A Ga atom (in C2H6Ga; bonded to 2 C, and to 2 O of the surface) of reacted GaMe3 (split into C2H6Ga (on O) and CH3 (on Ga)) on bare amorphous InGaZnO4 (coverage 0.86 per nm²) was studied in r2SCAN ΔSCF on r2SCAN+rVV10 geometries (remark: its lab check passed, but had no case like this; one small patch, and a learned potential made the glass; its calibration, in a metal, may not carry over; other products may be lower), where its Ga 2p3/2 binding energy (referenced to the vacuum level of the adsorbate-free surface, calibrated to one measured line) equals 1123.01 eV.